Simulation summary

With rev-vdW-DF2, we obtain for SiI2N(CH3)2 adsorbate on the silicon-terminated (112) face of tetragonal-phase MoSi2 a maximum Si-I bond length within the adsorbate of 2.65 Å. With rev-vdW-DF2, we obtain for SiI3OC(CH3)(CHC(CH3)(O)) adsorbed on Co/Si-terminated CoSi(100) (remark: a lower, chelated state may have been missed) a maximum Si-I bond length within the adsorbate of 2.56 Å.